Simulation summary

When TaRu3B (Pm-3m) is calculated with r2SCAN meta-GGA, the E_form is -0.34 eV/atom.